First-principles data

When a Cr_{Si} center in alpha-quartz SiO2 (P3221) (charge -1, spin 3/2, about C2 symmetry, nucleus: Cr with 4 O at 1.83 to 1.85 Å, part of the defect and with the most spin) is calculated with PBEsol on HSE06 geometries, the N↑ − N↓ in the atom's Voronoi cell is 2.674 electrons.
When one Rh atom on free-standing monolayer 1T-SnS2 with two S vacancies, one in each face and as close as they can be (where it lands) is calculated with r2SCAN+rVV10 (remark: this method missed its lab check), the distance of the atom from the monolayer mid-plane is 0.80 Å.
When the Tl + Bi system (two neutral atoms in free space) (state: lowest found, energy reference: free atoms) is calculated with scalar-relativistic ωB97M-V (remark: not checked against measurements; lacks spin-orbit coupling, which matters here), the interaction energy ΔE_int at 2 Å is 5.314 eV, the interaction energy ΔE_int at 2.2 Å is 1.697 eV, the interaction energy ΔE_int at 2.4 Å is -0.172 eV and the interaction energy ΔE_int at 2.6 Å is -0.937 eV.
When Cu self-diffusion along the coincidence interface of Cu(001) with TiN(001) (13:9 surface unit cells, twist angle 33.7°, in-plane strain in TiN of 1.5% and 1.5%) is calculated with RPBE (remark: the same calculation in r2SCAN missed its lab check; an idealized interface), the V_Cu formation energy is 0.31 eV and the energy of formation of a Cu self-interstitial is 0.34 eV.
We ran HSE06 on O vacancy in the vicinity of the a-InGa3Zn2O8/a-HfO2 interface (mixed Ga/In/Zn coordination (1/1/1), 2.6 Å inside a-InGa3Zn2O8 from interface 2) (remark: one site in one model) and found that its total spin magnetisation in charge state +2 is 0.00 μB and its smallest Zn-In spacing across the vacancy for defect charge +2 is 3.68 Å.
We ran LAK on r2SCAN geometries on a Zn atom (neighbours O at 1.85, 1.92, 2.02 and 2.19 Å; nearest metal Zn at 2.76 Å; 2.3 Å from the defect) at an O vacancy (charge +2; the missing O was bonded to 2 In and 2 Zn; nearest metals In at 2.0 Å, Zn at 2.2 Å, Zn at 2.3 Å, Ga at 3.4 Å and Ga at 3.8 Å) in amorphous InGaZnO4 with a low mass density of 5.24 g cm⁻³ (remark: such values missed their lab check; a learned potential made the glass; includes a lasting rearrangement of the glass; the sign means little, as η is near 1) and found that its zinc-67 quadrupolar coupling C_Q is -31.5 MHz and its ηQ is 0.95.
When a regular Si-O bond near the interface of orthorhombic Hf0.5Zr0.5O2(100) on amorphous SiO2 (0.6 Å into the amorphous SiO2 from interface 1, total charge 0, reaction: among the atoms of Si-O + H2O, a step that breaks Hf-O, Hf-O and O-H and forms Hf-O and O-H) is calculated with r2SCAN+rVV10 (remark: one path at one site in one model; a more direct path may be much lower; not checked against measurements), the forward activation energy is 1.83 eV and the reverse barrier is 0.34 eV.
We ran r2SCAN+rVV10//rev-vdW-DF2 on Al(C2H5)3I adsorbed on the Al-terminated Al3Ta(110) surface (remark: the same calculation in rev-vdW-DF2 missed its lab check) and found that its energy of formation from Al(s), CH4(g), HI(g) and H2(g) is 2.06 eV.
When diethyl disulfide adsorbed on amorphous HfO2 with 6.7 OH/nm² (lateral cell area 1.19 nm², under 10 Pa of gas) is calculated with transition-state theory on HSE06-D3(BJ)//r2SCAN+rVV10 (remark: not checked against measurements; one patch of a glass that a learned potential made), the log10 θeq of the intact molecule at 250 °C, neglecting reactions is -0.3.
We ran r2SCAN+rVV10 on the reaction BuCN → C5H8N* + H* (by C-H scission; BuCN = pentanenitrile) on bare W(110) (1.13 nm² cell) (remark: not checked against measurements) and found that its adsorbed-product state energy with respect to the isolated reactants is -4.50 eV.
When an O atom (bonded to 1 In and 3 Ga; 2.81 Å from the defect) at interstitial H (charge -1; as H on metal; nearest metals Ga at 1.5 Å, In at 1.9 Å, In at 3.1 Å, Ga at 3.2 Å and Ga at 3.2 Å) in In-Ga-O in the amorphous phase (In:Ga at. ratio 1:1) is calculated with r²SCAN (remark: such values missed their lab check; a learned potential made the glass; usually not the lowest form at this charge), the ¹⁷O quadrupolar coupling constant C_Q is -2.69 MHz and the ηQ is 0.79.
When an In atom (neighbours O at 2.07, 2.08, 2.12, 2.24 and 2.34 Å; nearest metal Zn at 3.00 Å; 2.47 Å from the defect) at an O vacancy holding one H (charge 0; as H on metal; the missing O was bonded to 2 In, 1 Ga and 1 Zn; nearest metals Zn at 1.9 Å, In at 1.9 Å, Zn at 2.7 Å, In at 2.7 Å and In at 3.5 Å) in amorphous In-Ga-Zn oxide (In:Ga:Zn = 4:1:1) is calculated with LAK on r2SCAN geometries (remark: a learned potential made the glass; it may ionize in a larger cell; this form is never the stable one in HSE06), the s contribution to the local spin moment in the PAW sphere is 0.002 electrons, the p-orbital spin population in the atom's PAW sphere is 0.002 electrons and the nd↑ − nd↓ in the atom's PAW sphere is 0.001 electrons.
When the (Mg_{Zn} + Mg_{Zn}) complex in zincite (ZnO) (charge 0, atom: O with 2 Mg at 1.96 Å and 2 Zn at 1.97 Å, 2.0 Å from the defect) is calculated with r²SCAN, the net Bader charge on O in the ground state is -1.44 e and the Δq_Bader(O) relative to the pristine bulk is -0.17 e.
When the reaction MoOF2* → MoF2* + O* on Mo(111) is calculated with harmonic transition-state theory on optB88-vdW//rev-vdW-DF2 (remark: the same calculation in rev-vdW-DF2 missed its lab check on barriers), the base-10 logarithm of the forward reaction rate constant in s⁻¹ at 200 °C is 5.5, the base-10 logarithm of the forward reaction rate constant in s⁻¹ at 300 °C is 6.9, the base-10 logarithm of the forward reaction rate constant in s⁻¹ at 400 °C is 7.8 and the log₁₀(k_−1/s⁻¹), reverse step, per site with θ = 1 for each reacting adsorbate, T = 300 °C is 7.8.
We ran HSE06 on r2SCAN geometries on an O atom (bonded to 3 Ga; 2.33 Å from the defect) at interstitial H (charge +1; as a hydroxyl; nearest metals Ga at 2.5 Å, In at 2.7 Å, Ga at 2.8 Å, In at 3.1 Å and Ga at 3.2 Å) in amorphous In-Ga-Zn-O (In:Ga:Zn = 1:4:1) (remark: such values missed their lab check; a learned potential made the glass) and found that its ¹⁷O quadrupolar coupling constant C_Q is 4.98 MHz.
We ran rev-vdW-DF2//r2SCAN+rVV10 on AlMe2(OiPr) adsorbed on hydroxylated α-Al2O3(0001), with 15.3 bridging OH per nm² (coverage 0.73 per nm², intact) (remark: not checked against measurements; counts from the monomer, though the vapour can be largely dimers) and found that its adsorption energy, negative when adsorption is favourable is -2.01 eV.
We ran transition-state theory on ωB97M(2)//PBE0-D3(BJ) on the gas-phase reaction SeEt2 → SeHEt + C2H4 (remark: not checked against measurements) and found that its decadic logarithm of k∞ in s⁻¹ at a temperature of 200 °C is -15.7, its decadic logarithm of k∞ in s⁻¹ at a temperature of 300 °C is -10.5 and its decadic logarithm of k∞ in s⁻¹ at a temperature of 400 °C is -6.8.
We ran PW6B95-D3(BJ)//ωB97X-D3(BJ) on the abstraction RuOF4(g) + SiH3(g) → RuOF3(g) + SiH3F(g) (remark: the same calculation in ωB97M-V missed its lab check on transition metals' reaction enthalpies) and found that its reaction enthalpy ΔHr (298 K) is -346.0 kJ/mol.
We ran PBE0-D3(BJ)//ωB97X-D3(BJ) on dissociative attachment of a free electron to an isolated NbH molecule to form Nb⁻ and H (remark: not checked against measurements; an atom's spin-orbit lowering may be too small) and found that its thermochemical threshold at 0 K is 2.06 eV.
We ran ωB97M-V/SMD//B3LYP-D4 with 12 explicit outer waters plus a DLPNO-CCSD(T) correction found without them on the reaction C3H8NO3⁺(aq) ⇌ C3H7NO3(aq) + H⁺(aq) (ligand, in any protonation state: L-serinate) (remark: the method's mean absolute error on like measurements is 1.0 log units) and found that its acid dissociation exponent at 25 °C is 3.1.
We ran CCSD(T)//ωB97X-D3(BJ) on the reaction CF3CH2OH(g) + e⁻ → CF3CH2⁺(g, rearranged) + OH(g) + 2e⁻ (parent molecule: 2,2,2-trifluoroethanol) and found that its thermochemical threshold at 0 K is 13.05 eV.
When a Zn atom (in ClZn; bonded to Cl, and to 3 Cu of the surface) of reacted ZnCl2 (split into ClZn (on Cu) and Cl (on Cu)) on bare Cu(111) slab (areal coverage of 1.14 per square nanometer) is calculated with RPBE ΔSCF on r2SCAN+rVV10 geometries (remark: its lab check passed, but had no case like this; its calibration, in a metal, may not carry over; other products may be lower), the Zn 2p3/2 BE (vs. EF, one-point calibration to experiment) is 1021.42 eV.
We ran r²SCAN on interstitial F at the (011) twin boundary in C54 TiSi2 (0.88 solute atoms per nm², with a the shortest axis and c the longest) and found that its shortest F-Si contact is 1.81 Å, its shortest F-Ti contact is 2.02 Å, its net atomic charge of the F solute from Bader analysis is -0.94 e and its dilation normal to the GB plane relative to the clean GB is 0.05 Å.
When Zn-doped polar orthorhombic ZrO2 (Pca2₁) with Zn on 3.12% of cation sites and charge-compensating vacancies on 1.56% of O sites ((001)-oriented film at 0% biaxial strain, single Zr31ZnO63 special quasirandom structure) is calculated with r2SCAN+rVV10, the average Born effective charge of Zn is 2.42 e, the average Born effective charge of Zr is 5.35 e and the average Born effective charge of O is -2.67 e.
We ran LAK on r2SCAN geometries on an O atom (neighbours Ga at 1.90 Å (which has 3 O), Ga at 1.91 Å (5 O), Ga at 1.97 Å (5 O); 3.41 Å from the defect) at an O vacancy (charge +1; the missing O was bonded to 3 Ga; nearest metals Ga at 1.9 Å, Ga at 2.1 Å, Ga at 2.4 Å, Ga at 2.4 Å and Ga at 3.2 Å) in Ga-Zn-O in the amorphous phase (Ga:Zn at. ratio 5:1) (remark: not checked against measurements; a learned potential made the glass; this form is never the stable one in HSE06) and found that its oxygen-17 isotropic hyperfine coupling (HFC) is -64.4 MHz, its principal ¹⁷O HFCC (smallest in magnitude) is -52.6 MHz, its intermediate-magnitude ¹⁷O A-tensor principal component is -52.7 MHz and its largest-magnitude principal component of the oxygen-17 hyperfine interaction is -87.8 MHz.
We ran RPBE on rescaled r2SCAN geometries on a free-standing [111] nanowire (d = 0.92 nm) of cubic Ir (Fm-3m) (temperature 300 K, axial current flow, 31 atoms in the 1D unit cell) (remark: not checked against measurements; a lower magnetic state may have been missed; functionals differ widely on its moments) and found that its G_ball (ΔEF = -0.2 eV) is 7.27 G₀, its G_ball (ΔEF = -0.1 eV) is 5.57 G₀, its G_ball (ΔEF = +0.1 eV) is 7.58 G₀ and its G_ball (ΔEF = +0.2 eV) is 8.89 G₀.
When the decomposition of chemisorbed or physisorbed Al(CH2CHCH2)Cl2 to surface-bound Al(CH2CHCH2)Cl and Cl on Al/Ir-terminated IrAl(110) is calculated with optB88-vdW//rev-vdW-DF2 (remark: the same calculation in rev-vdW-DF2 missed its lab check), the ETS − EIS, with the adsorbed reactant as initial state is 0.23 eV and the transition-state energy relative to the gas-phase reactant is -2.54 eV.
We ran r2SCAN + Landauer transport on cobalt at the Σ5 [001](310) symmetrical tilt grain boundary in fcc rhodium (taking the place of rhodium atoms, 1.09 solute atoms per square nanometre) (remark: this method missed its lab check on pure metals' clean boundaries; what a magnetic solute adds depends strongly on the functional; may not be converged) and found that its spin-up resistance-area product is 1.06 fΩ m² and its spin-down areal resistance is 1.07 fΩ m².
We ran HISS on Ge replacing Si, with added H, close to the interface of the a-SiO2/a-InGaZnO4 heterostructure, model no. 2 (depth in a-SiO2 = 2.5 Å, relative to interface 1) (remark: one site in one model; not checked against measurements) and found that its H binding energy with EF at the valence band edge of a-InGaZnO4 (free-atom reference, positive = bound) is 5.61 eV, its binding energy Eb referenced to an isolated H atom, positive for a bound state, for the Fermi level at the middle of the amorphous InGaZnO4 band gap is 3.84 eV and its energy released on binding a free H atom, with the Fermi level at the conduction-band minimum of amorphous InGaZnO4 is 2.06 eV.
When gas-phase TiCl3(OH) fragmenting into TiCl2(OH) and atomic chlorine is calculated with CCSD(T)//ωB97X-D3(BJ) (remark: not checked against measurements; some of this molecule's thresholds have a large triples correction), the energy required to break the bond at T = 0 K is 3.99 eV.
We ran ωB97M-V//ωB97X-D3(BJ) on the gas-phase proton-transfer reaction SiH2I2 + CH3OH → SiHI2OCH3 + H2 and found that its κ_Eck at 100 °C for the highest-lying TS is 4.3, its κ_Eck at 200 °C for the highest-lying TS is 2.2, its κ_Eck at 300 °C for the highest-lying TS is 1.7 and its κ_Eck at 400 °C for the highest-lying TS is 1.5.
When La on Zn's site in zinc-blende ZnSe (F-43m) is calculated with HSE06 (remark: this method missed its lab check), the most positive thermodynamically stable charge state is 1 e and the minimum stable charge state is 0.00 e.